DFT results

Within DFT-r2SCAN, TiTaRu2 [Fm-3m] is found to have a compression modulus of 251 GPa.